Relaxed structures from a DFT study of these cases:
- a regular As-As bond with added 2 H near the interface of Al2O3 on As-terminated In0.5Ga0.5As(001)
- a regular As-As bond near the interface of Al2O3 on As-terminated In0.5Ga0.5As(001)

They can include metastable forms and reference structures, such as a clean host or a free molecule. Learned potentials proposed many of the starting structures, and made any amorphous part.

A periodic cell (Al58As56Ga24H6In24O81, charge +1, net moment 1 μB), relaxed in r2SCAN:
249
Lattice="11.849 0 0 0 11.7451 0 -0.5169 -0.4714 31.2563" pbc="T T T"
As 4.025 4.716 0.098
H 0.264 11.629 0.145
As 9.768 9.621 0.234
As 1.329 0.945 0.338
As 8.133 7.723 0.33
As 8.486 1.761 0.387
H 5.254 5.562 0.37
As 0.657 6.493 0.594
As 3.499 9.289 0.595
As 10.723 4.789 0.874
In 6.033 2.65 1.276
In 5.808 8.663 1.606
Ga 8.814 11.429 1.697
Ga 2.874 11.34 1.779
In 11.777 2.558 1.889
Ga 2.675 5.668 1.888
In 11.532 8.676 1.911
Ga 8.833 5.946 2.007
As 4.304 1.302 2.944
As 7.346 4.227 3.045
As 4.221 7.119 3.198
As 7.354 10.085 3.204
As 10.129 1.139 3.305
As 1.506 4.075 3.336
As 1.417 10.045 3.315
As 10.16 7.214 3.566
Ga 8.721 2.748 4.604
In 5.752 11.599 4.615
Ga 2.967 2.643 4.665
In 5.764 5.603 4.668
Ga 2.855 8.571 4.693
In -0.078 5.578 4.832
Ga 8.67 8.674 4.816
In 11.728 11.501 4.847
As 7.365 1.29 6.107
As 4.191 10.102 6.122
As 1.547 1.255 6.172
As 4.224 4.137 6.179
As 10.056 4.155 6.17
As 1.498 7.135 6.192
As 7.308 7.126 6.166
As 10.073 10.077 6.265
In -0.122 2.711 7.61
Ga 2.835 5.636 7.618
Ga 8.706 5.684 7.622
In 5.751 8.628 7.642
Ga 8.714 11.59 7.635
In 5.809 2.703 7.676
In 11.706 8.574 7.68
Ga 2.852 11.521 7.656
As 4.198 1.242 9.138
As 10.105 1.274 9.079
As 1.444 4.212 9.08
As 7.365 4.232 9.115
As 4.164 7.119 9.077
As 10.067 7.124 9.116
As 1.461 10.073 9.111
As 7.358 10.114 9.092
Ga 2.811 2.747 10.544
Ga 8.76 2.763 10.532
In 11.658 5.636 10.573
In 5.732 5.681 10.59
Ga 2.802 8.559 10.558
Ga 8.717 8.652 10.568
In 5.798 11.542 10.637
In -0.156 11.551 10.56
As 1.408 1.334 11.998
As 7.399 1.359 12.03
As 1.389 7.12 12.015
As 7.323 7.18 12.015
As 4.202 9.992 12.01
As 10.1 10.115 12.045
As 4.143 4.193 12.064
As 10.097 4.151 12.067
Ga 2.809 11.539 13.308
Ga 8.676 5.67 13.406
Ga 8.789 -0.063 13.487
Ga 2.692 5.623 13.493
In -0.168 8.611 13.512
In -0.144 2.735 13.617
In 5.814 2.795 13.557
In 5.77 8.585 13.616
As 4.146 1.21 14.786
As 1.435 10.215 14.823
As 4.016 7.066 14.95
As 9.98 7.107 14.869
As 7.433 10.232 14.887
As 7.323 4.387 15.051
As 10.139 1.299 15.156
As 1.401 4.207 15.15
In 5.635 -0.242 16.35
Ga 8.799 8.749 16.317
Ga 2.853 8.82 16.273
Ga 2.783 2.474 16.412
Ga 8.702 2.903 16.452
In 11.533 5.755 16.476
In 5.535 5.681 16.594
In -0.085 11.472 16.628
As 0.76 7.94 17.505
As 6.585 7.955 17.499
H 8.416 0.305 17.731
As 7.309 1.343 17.738
As 2.122 0.55 17.799
As 4.55 3.469 17.779
As 10.647 9.426 17.94
As 4.664 9.582 17.856
As 9.946 4.518 18.223
H 1.088 7.644 18.955
Al 2.966 3.986 19.404
O 9.583 -0.245 19.726
O 1.365 4.691 19.709
Al -0.206 3.763 19.818
O 6.85 5.913 19.811
O -0.038 1.976 19.931
Al 6.891 7.869 19.891
Al 8.604 5.733 19.955
Al 1.542 1.08 20.07
Al 7.433 1.76 20.151
O 6.907 9.641 20.167
O 4.494 0.405 20.29
O 8.735 7.508 20.402
Al 10.369 1.063 20.467
O 9.098 2.345 20.496
O 3.781 5.205 20.517
Al 8.296 10.691 20.504
Al 5.589 10.857 20.58
Al 4.483 2.032 20.685
O 2.698 2.545 20.654
O 6.096 2.84 20.675
Al 5.44 5.777 20.85
O 7.094 0.194 20.93
Al 2.09 5.89 20.986
O 5.422 7.543 21.061
O 1.102 -0.069 21.292
O 2.596 7.567 21.365
O 11.11 3.881 21.549
O 0.343 6.436 21.536
O 8.713 4.988 21.592
Al 9.805 8.281 21.652
O -0.351 8.937 21.824
O 9.078 9.903 21.886
Al 9.293 3.343 21.98
Al 4.11 8.356 21.965
O 4.692 10.075 21.977
O 10.46 0.758 22.253
Al 1.041 7.893 22.34
Al 6.156 3.365 22.427
O 1.948 4.811 22.449
O 6.203 5.168 22.386
Al 0.6 10.441 22.357
O 4.395 2.706 22.453
O 7.764 2.581 22.641
Al 2.678 3.231 22.63
Al 0.145 5.029 22.556
Al 7.887 5.94 22.897
O 9.264 7.196 22.99
O 1.885 9.436 23.007
O 1.211 2.477 23.246
Al 9.691 10.906 23.205
Al 11.389 1.884 23.274
Al 4.748 11.024 23.533
O 10.064 3.019 23.634
O 5.845 0.781 23.736
O 4.066 7.751 23.676
O 11.366 10.761 23.817
O 8.436 0.076 24.027
Al 7.415 1.527 24.022
O 1.207 7.314 24.032
O 3.487 0.569 24.079
O 11.39 5.211 24.24
O 7.056 7.114 24.191
O 6.084 3.179 24.283
O 6.088 10.051 24.335
Al 4.598 1.994 24.395
O 8.274 4.898 24.371
Al 2.545 8.594 24.507
O 9.013 9.479 24.538
O 3.188 3.348 24.571
Al 8.761 7.757 24.614
Al 5.363 7.211 24.733
Al 9.925 4.322 24.826
O 3.709 10.016 24.807
Al 7.664 10.485 24.947
O -0.05 1.456 24.956
Al 1.494 2.461 25.132
Al 6.658 4.621 25.102
Al 0.798 6.066 25.234
O 5.113 5.508 25.269
Al -0.169 -0.216 25.369
Al 2.973 -0.24 25.625
Al 3.576 4.66 25.757
O 7.815 1.673 25.852
O 2.457 5.954 25.874
Al 5.26 9.891 25.94
O 9.486 7.017 25.993
O 1.304 10.832 25.971
O 2.407 1.373 26.231
O 4.906 2.036 26.249
O 0.906 3.768 26.157
O 5.255 8.129 26.256
O 2.168 8.504 26.27
O 9.818 3.51 26.39
O 10.301 0.12 26.468
Al 9.46 1.713 26.588
O 7.041 10.267 26.582
O 6.828 4.081 26.756
O 0.258 6.726 26.797
O 4.365 11.166 26.828
Al 6.502 2.321 26.864
Al 10.61 7.603 27.154
O 11.102 9.305 27.223
Al 1.097 9.614 27.318
O 3.418 3.914 27.403
Al 2.08 7.044 27.379
Al 3.448 2.108 27.459
Al 1.015 3.712 27.897
Al 5.07 7.676 27.967
Al 10.55 10.869 27.954
Al 9.611 3.818 28.193
O 3.715 6.594 28.18
O 9.283 2.051 28.336
Al 6.685 4.857 28.315
Al 7.611 10.068 28.255
O 6.405 6.595 28.393
O 8.295 8.477 28.398
O 0.361 11.167 28.442
O 6.791 2.109 28.588
O 1.723 2.183 28.555
O 1.703 8.484 28.623
O 8.971 11.171 28.641
Al 4.684 11.269 28.591
O 11.256 4.225 28.669
O 8.423 5.083 28.728
O 1.629 5.311 28.66
O 4.635 9.209 28.724
O 4.329 1.383 28.837
Al 3.541 4.967 28.941
O 10.643 7 28.932
O 6.464 11.234 28.994
O 5.309 4.184 29.141
O 2.902 11.059 29.121
Al 1.528 0.51 29.238
Al 8.004 6.96 29.171
Al 7.948 0.849 29.264
Al 0.05 5.713 29.46
H 10.529 7.707 29.607
Al 3.006 9.3 29.553
Al 5.419 2.463 29.755
H 9.753 4.121 30.707

A periodic cell (Al58As56Ga24H6In24O81, charge +2), relaxed in r2SCAN:
249
Lattice="11.849 0 0 0 11.7451 0 -0.5169 -0.4714 31.2563" pbc="T T T"
As 8.056 2.261 0.112
As 7.651 6.985 0.063
As 4.221 4.727 0.184
As 1.041 0.831 0.347
H 5.384 5.715 0.251
As 0.943 6.74 0.54
As 10.888 5.118 0.578
As 3.565 9.371 0.637
As 10.969 11.017 0.557
In 5.968 8.721 1.461
In 5.842 3.009 1.632
Ga 8.808 0.331 1.652
In 0.008 2.881 1.733
Ga 2.829 11.415 1.763
Ga 2.833 5.822 1.928
Ga 8.884 6.003 1.913
In -0.012 8.827 1.881
As 7.531 10.299 2.936
As 4.225 1.385 2.982
As 7.473 4.394 3.194
As 4.374 7.292 3.193
As 10.191 1.562 3.263
As 1.567 4.263 3.302
As 10.179 7.457 3.358
As 1.541 10.186 3.442
In 5.876 -0.049 4.5
Ga 2.961 2.795 4.684
Ga 8.772 2.951 4.736
In -0.069 5.832 4.704
In 5.849 5.797 4.733
Ga 3.006 8.699 4.745
Ga 8.771 8.907 4.701
In 11.736 -0.016 4.757
As 7.412 1.397 6.088
As 7.431 7.357 6.121
As 4.337 10.261 6.108
As 1.559 1.411 6.163
As 4.273 4.281 6.156
As 10.161 4.396 6.169
As 1.562 7.266 6.151
As 10.14 10.27 6.2
Ga 2.923 -0.077 7.615
Ga 8.769 -0.018 7.628
In -0.067 2.898 7.617
Ga 2.882 5.768 7.602
Ga 8.789 5.884 7.614
In -0.07 8.74 7.62
In 5.859 2.836 7.651
In 5.856 8.782 7.656
As 4.235 7.252 9.037
As 4.254 1.38 9.114
As 10.161 1.424 9.05
As 1.515 4.357 9.087
As 7.431 4.381 9.062
As 10.153 7.303 9.098
As 1.535 10.215 9.068
As 7.446 10.258 9.107
In -0.094 -0.059 10.527
Ga 2.873 2.875 10.543
Ga 8.81 2.903 10.509
Ga 2.868 8.687 10.524
In 5.854 -0.065 10.625
In -0.135 5.781 10.562
In 5.791 5.803 10.562
Ga 8.796 8.789 10.58
As 1.469 1.449 11.98
As 7.461 1.486 12.014
As 10.154 4.279 12.041
As 1.459 7.25 11.993
As 7.392 7.292 11.991
As 4.267 10.109 11.981
As 10.183 10.244 12.04
As 4.214 4.316 12.051
Ga 2.866 -0.103 13.284
Ga 8.729 5.778 13.399
Ga 8.845 0.047 13.476
Ga 2.75 5.742 13.477
In -0.103 8.714 13.51
In -0.096 2.848 13.591
In 5.87 2.905 13.553
In 5.829 8.688 13.589
As 4.202 1.302 14.765
As 1.515 10.307 14.811
As 4.08 7.179 14.934
As 10.045 7.2 14.866
As 7.493 10.318 14.871
As 7.38 4.489 15.045
As 10.197 1.402 15.137
As 1.458 4.308 15.122
In 5.687 -0.162 16.324
Ga 8.863 8.841 16.314
Ga 2.909 8.905 16.285
Ga 2.842 2.576 16.385
Ga 8.755 2.993 16.441
In -0.257 5.831 16.474
In -0.021 -0.187 16.591
In 5.571 5.768 16.579
As 0.824 8.017 17.496
As 6.654 8.012 17.516
H 8.455 0.382 17.709
As 7.346 1.421 17.701
As 2.187 0.632 17.77
As 4.6 3.554 17.755
As 10.72 9.515 17.925
As 4.752 9.664 17.87
As 10.011 4.552 18.212
H 1.158 7.736 18.947
Al 2.999 3.931 19.415
O 1.394 4.638 19.724
O 9.557 11.438 19.743
Al -0.178 3.728 19.817
O 6.87 5.865 19.811
O -0.036 1.933 19.874
Al 8.634 5.701 19.946
Al 6.889 7.803 19.918
Al 1.552 1.034 20.055
Al 7.397 1.739 20.121
O 6.882 9.558 20.229
O 4.413 0.337 20.361
Al 10.348 1.055 20.366
O 9.073 2.319 20.448
O 8.731 7.463 20.455
Al 8.248 10.633 20.491
Al 5.523 10.771 20.531
O 3.794 5.127 20.567
O 2.706 2.497 20.688
O 6.056 2.782 20.712
O 7.044 0.149 20.848
Al 4.463 1.951 20.786
Al 5.458 5.692 20.85
Al 2.096 5.808 21.019
O 5.413 7.457 21.081
O 1.049 -0.138 21.246
O 2.571 7.493 21.382
O 11.148 3.77 21.567
O 8.765 4.909 21.558
O 0.331 6.339 21.564
Al 9.735 8.237 21.752
O 11.452 8.837 21.835
O 9.041 9.884 21.915
Al 9.309 3.256 21.973
Al 4.094 8.273 21.976
O 4.661 9.995 21.976
O 10.428 0.805 22.181
Al 0.583 10.347 22.302
O 6.246 5.091 22.383
Al 1.006 7.804 22.356
O 4.393 2.651 22.518
Al 6.166 3.29 22.482
O 1.945 4.738 22.491
O 7.775 2.481 22.629
Al 0.147 4.942 22.591
Al 2.675 3.168 22.682
Al 7.926 5.793 22.869
O 1.84 9.362 23.009
Al 9.719 11.075 23
O 9.125 7.143 23.068
Al 11.4 1.851 23.261
O 1.222 2.367 23.273
Al 4.729 10.969 23.519
O 10.074 2.948 23.636
O 5.843 0.745 23.713
O 4.016 7.68 23.688
O 11.302 10.73 23.716
O 8.431 -0.095 24.013
Al 7.448 1.398 23.985
O 3.488 0.503 24.1
O 1.165 7.252 24.064
O 6.103 3.186 24.341
O 8.34 4.779 24.315
O 11.4 5.127 24.28
O 6.048 10.004 24.349
Al 4.596 1.947 24.405
O 6.959 6.758 24.453
Al 2.494 8.533 24.524
O 3.146 3.247 24.598
Al 5.223 7.093 24.807
Al 8.688 7.492 24.799
O 8.9 9.179 24.835
O 3.658 9.949 24.811
Al 9.938 4.226 24.86
O -0.112 1.357 24.96
Al 7.658 10.312 24.967
Al 6.66 4.777 25.059
Al 1.473 2.346 25.162
Al -0.223 -0.34 25.308
O 4.974 5.406 25.309
Al 0.77 6.021 25.284
Al 2.914 -0.331 25.625
O 7.872 1.624 25.75
Al 3.5 4.535 25.8
O 2.412 5.854 25.932
Al 5.188 9.854 25.939
O 1.227 10.69 25.934
O 9.453 6.718 26.149
O 4.897 1.996 26.242
O 0.92 3.635 26.203
O 2.376 1.258 26.261
O 5.12 8.101 26.256
O 2.12 8.391 26.292
O 10.241 -0.093 26.407
O 9.878 3.347 26.389
Al 9.507 1.557 26.491
Al 6.543 2.425 26.632
O 6.941 10.191 26.613
O 6.903 4.175 26.703
O 0.259 6.594 26.901
O 4.288 11.112 26.861
Al 10.559 7.314 27.35
Al 1.003 9.464 27.319
Al 2.066 6.936 27.438
O 10.998 9.065 27.359
Al 3.469 1.97 27.482
O 3.365 3.778 27.457
Al 1.115 3.571 27.936
Al 10.469 10.697 27.921
Al 4.991 7.638 27.954
O 6.458 6.615 28.102
Al 9.755 3.543 28.186
O 3.723 6.487 28.234
O 9.396 1.799 28.279
O 6.873 2.034 28.304
Al 6.827 4.888 28.325
H 7.197 7.306 28.311
Al 7.425 10.107 28.286
O 0.292 11.027 28.389
O 1.75 2.017 28.607
O 1.7 8.404 28.648
O 8.889 11.053 28.633
Al 4.621 11.252 28.628
O 11.362 3.971 28.715
O 1.673 5.169 28.747
O 4.596 9.159 28.749
O 8.524 4.66 28.844
O 7.896 8.49 28.757
O 4.391 1.355 28.893
Al 3.602 4.838 28.955
O 10.448 6.577 29.016
Al 7.969 0.851 29.121
O 5.413 4.125 29.073
O 6.379 11.259 29.059
Al 1.41 0.374 29.24
O 2.853 11.028 29.171
Al 0.047 5.536 29.495
Al 5.664 2.389 29.584
Al 2.966 9.261 29.571
H 7.932 8.298 29.718
Al 9.122 5.877 30.078
H 10.314 10.062 30.386

A periodic cell (Al58As56Ga24H6In24O81, charge +1, net moment 1 μB), relaxed in r2SCAN:
249
Lattice="11.849 0 0 0 11.7451 0 -0.5169 -0.4714 31.2563" pbc="T T T"
As 7.625 6.938 0.037
As 8.009 2.192 0.171
As 4.182 4.697 0.178
As 10.52 10.688 0.188
As 1.441 1.12 0.348
H 5.344 5.685 0.277
As 10.862 5.1 0.568
As 0.887 6.758 0.561
As 3.606 9.374 0.625
In 5.982 8.685 1.465
Ga 8.873 0.096 1.644
In 5.821 2.96 1.637
In 0.004 2.854 1.706
Ga 2.864 11.418 1.747
In 11.612 8.914 1.784
Ga 2.781 5.806 1.915
Ga 8.858 5.963 1.902
As 4.227 1.366 3.037
As 7.469 10.249 3.013
As 10.168 1.502 3.201
As 7.437 4.37 3.192
As 4.338 7.268 3.177
As 1.529 4.249 3.313
As 1.468 10.154 3.329
As 10.146 7.419 3.357
In 5.847 11.66 4.546
In 11.72 -0.046 4.702
Ga 2.925 2.776 4.688
Ga 8.767 2.906 4.685
In 5.811 5.777 4.721
In 11.743 5.814 4.7
Ga 2.932 8.692 4.68
Ga 8.732 8.853 4.707
As 7.409 1.376 6.088
As 1.53 7.255 6.138
As 7.392 7.318 6.138
As 4.264 10.225 6.101
As 1.52 1.375 6.155
As 4.243 4.263 6.161
As 10.127 4.359 6.155
As 10.123 10.247 6.178
Ga 2.881 -0.104 7.61
Ga 8.759 -0.048 7.616
In 5.841 2.811 7.637
In -0.099 2.869 7.6
Ga 2.85 5.756 7.591
Ga 8.756 5.845 7.607
In -0.103 8.724 7.606
In 5.806 8.758 7.639
As 4.201 7.231 9.043
As 4.228 1.356 9.104
As 10.139 1.398 9.054
As 1.484 4.333 9.076
As 7.403 4.352 9.07
As 10.126 7.276 9.088
As 1.501 10.188 9.075
As 7.414 10.231 9.091
In -0.12 -0.081 10.53
Ga 2.849 2.854 10.53
Ga 8.785 2.875 10.508
Ga 2.838 8.666 10.527
In 5.829 -0.089 10.612
In -0.161 5.759 10.552
In 5.764 5.781 10.559
Ga 8.766 8.762 10.564
As 1.449 1.43 11.981
As 7.434 1.461 12.014
As 4.186 4.293 12.05
As 10.131 4.258 12.041
As 1.43 7.225 11.997
As 7.366 7.27 11.992
As 4.242 10.091 11.983
As 10.151 10.219 12.036
Ga 2.845 -0.12 13.291
Ga 8.707 5.756 13.399
Ga 8.821 0.025 13.473
Ga 2.726 5.719 13.476
In -0.13 8.697 13.509
In -0.117 2.828 13.591
In 5.845 2.884 13.551
In 5.807 8.672 13.589
As 4.183 1.285 14.776
As 1.486 10.293 14.816
As 4.059 7.156 14.933
As 10.021 7.18 14.869
As 7.471 10.304 14.875
As 7.361 4.464 15.048
As 10.175 1.381 15.138
As 1.435 4.288 15.129
In 5.674 -0.172 16.341
Ga 8.839 8.822 16.315
Ga 2.891 8.889 16.278
Ga 2.821 2.558 16.395
Ga 8.736 2.968 16.449
In 11.565 5.811 16.48
In -0.048 -0.202 16.606
In 5.557 5.75 16.58
As 0.803 7.999 17.495
As 6.631 8.001 17.508
H 8.452 0.363 17.721
As 7.345 1.4 17.731
As 2.154 0.626 17.785
As 4.583 3.537 17.764
As 10.696 9.494 17.933
As 4.725 9.645 17.865
As 9.993 4.526 18.223
H 1.14 7.717 18.946
Al 2.992 3.949 19.422
O 9.568 -0.29 19.732
O 1.385 4.647 19.729
Al -0.185 3.719 19.831
O 6.859 5.883 19.812
Al 6.896 7.828 19.906
O -0.026 1.927 19.953
Al 8.618 5.7 19.955
Al 1.567 1.044 20.082
Al 7.437 1.739 20.156
O 6.905 9.59 20.207
O 4.461 0.368 20.325
O 8.745 7.465 20.424
Al 10.376 1.008 20.468
O 9.116 2.299 20.498
Al 8.283 10.652 20.521
Al 5.561 10.803 20.547
O 3.793 5.152 20.563
O 2.719 2.51 20.686
O 6.089 2.805 20.699
Al 4.489 1.982 20.755
O 7.072 0.161 20.897
Al 5.454 5.731 20.864
Al 2.093 5.831 21.019
O 5.417 7.497 21.069
O 1.128 -0.133 21.284
O 2.584 7.513 21.38
O 11.122 3.842 21.556
O 8.737 4.943 21.584
O 0.339 6.38 21.568
Al 9.801 8.229 21.682
O -0.354 8.88 21.842
O 9.075 9.85 21.891
Al 9.321 3.298 21.976
Al 4.098 8.308 21.97
O 4.675 10.028 21.969
O 10.477 0.673 22.251
O 6.239 5.133 22.399
Al 1.033 7.831 22.373
Al 0.611 10.384 22.354
O 4.409 2.673 22.496
Al 6.175 3.332 22.459
O 1.938 4.748 22.48
O 7.781 2.538 22.629
Al 0.141 4.978 22.591
Al 2.677 3.177 22.67
Al 7.934 5.874 22.908
O 9.26 7.151 23.034
O 1.875 9.37 23.03
Al 9.707 10.831 23.209
Al 11.4 1.78 23.295
O 1.217 2.381 23.274
Al 4.742 10.991 23.516
O 10.088 2.929 23.622
O 5.859 0.757 23.719
O 4.054 7.702 23.675
O 11.38 10.701 23.824
O 8.437 -0.01 24.006
Al 7.451 1.461 23.989
O 3.502 0.522 24.083
O 1.195 7.245 24.069
O 6.124 3.172 24.32
O 11.391 5.141 24.282
O 7.059 6.972 24.289
O 6.071 10.02 24.328
Al 4.612 1.96 24.397
O 8.345 4.829 24.364
Al 2.53 8.531 24.541
O 9.002 9.396 24.55
O 3.183 3.293 24.578
Al 5.332 7.148 24.737
Al 8.779 7.672 24.691
Al 9.955 4.196 24.846
O 3.688 9.968 24.811
Al 7.658 10.41 24.936
O -0.076 1.378 25.003
Al 6.691 4.685 25.092
Al 1.496 2.391 25.153
O 5.079 5.456 25.26
Al 0.8 5.998 25.294
Al -0.166 -0.312 25.395
Al 2.959 -0.297 25.629
O 7.88 1.634 25.781
Al 3.574 4.596 25.768
O 2.465 5.895 25.919
Al 5.221 9.857 25.924
O 1.3 10.738 25.997
O 9.44 7.01 26.133
O 2.426 1.311 26.233
O 4.926 2.014 26.234
O 0.946 3.716 26.166
O 5.182 8.106 26.221
O 2.153 8.42 26.306
O 9.895 3.353 26.396
O 10.291 -0.069 26.479
Al 9.513 1.556 26.541
O 7.018 10.169 26.573
Al 6.557 2.387 26.705
O 6.906 4.138 26.737
O 4.361 11.144 26.83
O 0.271 6.623 26.883
O 3.429 3.841 27.419
Al 2.095 6.957 27.444
Al 10.597 7.402 27.358
O 11.073 9.138 27.417
Al 1.071 9.517 27.368
Al 3.494 2.032 27.474
Al 1.143 3.638 27.905
Al 5.04 7.643 27.921
Al 10.541 10.752 28.05
O 6.494 6.602 28.059
Al 9.788 3.562 28.205
O 3.768 6.507 28.223
O 9.415 1.829 28.321
H 7.237 7.295 28.251
Al 7.47 10.117 28.261
O 6.897 2.038 28.365
Al 6.848 4.886 28.357
O 0.372 11.108 28.441
O 1.816 2.095 28.544
O 8.901 11.087 28.624
Al 4.664 11.283 28.6
O -0.449 4.009 28.704
O 1.699 5.233 28.712
O 1.751 8.418 28.664
O 7.915 8.486 28.695
O 4.646 9.164 28.706
O 8.557 4.689 28.83
O 4.417 1.383 28.874
Al 3.641 4.863 28.952
O 10.468 6.61 29.002
O 6.408 11.259 29.023
O 5.429 4.132 29.097
O 2.918 11.037 29.127
Al 7.983 0.849 29.181
Al 1.525 0.456 29.251
Al 0.075 5.58 29.498
Al 5.676 2.397 29.643
Al 3.035 9.276 29.565
H 7.972 8.314 29.656
Al 9.143 5.908 30.073
H 8.959 9.187 31.011
